DFT results

We ran rMS-RPBEl on TaNbPt₂S₆Se₂ (No. 8) (biaxially strained by -1.5% in the (001) plane) and found that its density of states within about 0.4 eV of the Fermi level is 0.380 states/eV per atom.
When Cd₂Hg₂ZnSe₅ (No. 8) is calculated with revPBE0, the computed band gap is 1.48 eV.
We ran DFT (r2SCAN) on Zn₇S₅Te₂ (No. 160) and found that its volume is 22.0 Å³/atom.
We ran PET-OMat-S (machine-learned potential) on ZrCrAu₈ (No. 83) and found that its lowest optical phonon at the zone centre (negative if imaginary) is 54.39 cm⁻¹.